Computed values

crystal & space group & system & method & remark & substitution energy [eV] \\
\hline
Hf$_2$S$_5$TaTe & P1 & N$_{S}$ (site 2 of 5), sublattice concentration 1/20 & vdW-DF-C09 & doubtful: it includes the strain energy of another functional's geometry & 0.28 \\
AgO$_7$P$_2$Sc & C2 & As$_{P}$, sublattice concentration 1/6 & DFT (LDA) & doubtful: it includes the strain energy of another functional's geometry & 4.39 \\
PbSn2ZnS4 & P1 & Ga substituting for Zn, 1 in 4 & rev-vdW-DF2 & doubtful: it includes the strain energy of another functional's geometry & 0.68 \\
MoNbSe$_2$Te$_2$ & P$\bar{6}$m2 & Sb$_{Nb}$, sublattice concentration 1/4 & rev-vdW-DF2 & - & 3.27 \\
AgCuHgS$_4$Si & I$\bar{4}$ & Cl$_{S}$, sublattice concentration 1/16 & DFT-PBEsol & doubtful & 0.41 \\
MgNTi$_3$ & R$\bar{3}$m & Hf$_{Ti}$, sublattice concentration 1/21 & SG4 & doubtful: it includes the strain energy of another functional's geometry & 0.22 \\
As$_4$Sc$_5$Se & C2/m & Bi$_{As}$ (site 2 of 2), sublattice concentration 1/12 & hybrid DFT (HSE06) & - & 2.05 \\
Ag$_3$Sn & Pm$\bar{3}$m & Li$_{Ag}$, sublattice concentration 1/24 & PET-OMat-S (machine-learned potential) & - & -0.77 \\
ordered Zr$_{0.5}$Ti$_{0.5}$As & P6$_3$mc & Mn$_{Ti}$, sublattice concentration 1/8 & DFT (r2SCAN) & - & 1.50 \\
InGaS2 & I4/mcm & Cd substituting for Ga, 1 in 8 & DFT (r2SCAN) & - & 1.15 \\
ZnAl3 & C2/m & Ga substituting for Zn, 1 in 9 & MACE-MPA-0 (machine-learned potential) & - & 0.00 \\
CaO$_4$Ti$_2$ & Cmcm & Sr$_{Ca}$, sublattice concentration 1/6 & PET-OMat-S (machine-learned potential) & - & 0.65 \\
D019 Ti3In & P63/mmc & Pb substituting for Ti, 1 in 18 & hybrid DFT (HSE06) & doubtful: it includes the strain energy of another functional's geometry & 0.77 \\
MoS$_2$Se$_4$Te$_2$W$_3$ & P3m1 & As$_{Se}$ (site 3 of 4), sublattice concentration 1/12 & DFT (LDA) & doubtful: it includes the strain energy of another functional's geometry & 1.38 \\
In2Ga4Te3S3 & - & Bi substituting for Te (next to 3 Ga) in a sheet, 1 in 9 & r²SCAN+D3(BJ) & doubtful & 1.54 \\
B20 nickel monosilicide & - & Cu$_{Si}$, sublattice concentration 1/16 & hybrid DFT (HSE06) & - & -1.28 \\